Calculated properties

Crystal  Symmetry  System  Theory  Remark  Maximum zone-center phonon frequency (no LO-TO splitting) [cm-1]
NbZr$_{2}$SiO$_{8}$  Cmmm  -  MACE-MPA-0 (machine-learned potential)  without LO-TO splitting  735
Cd$_{4}$SSe$_{2}$Te  Pmm2  -  Stillinger-Weber (force field)  without LO-TO splitting  364
MoReO$_{6}$  P4/mmm  -  PET-MAD-S 1.6 (machine-learned potential)  without LO-TO splitting  810
Al$_{2}$PAs  P3m1  -3% isotropic strain within the (11$\bar{2}$0) plane  GGA-PBEsol  without LO-TO splitting  474
ZnMgTe$_{2}$  P$\bar{4}$m2  +1% isotropic strain within the (001) plane  GGA-PBEsol  without LO-TO splitting  269
IrRu$_{2}$MoO$_{8}$  Cmm2  -  PET-OMat-S (machine-learned potential)  without LO-TO splitting  666
wurtzite AlP  P63mc  -2.4% biaxial strain in the (11-20) plane  GFN1-xTB (tight binding)  without LO-TO splitting  396
Ga2Al2N3Sb  Pm  -  MACE-MPA-0 (machine-learned potential)  without LO-TO splitting  724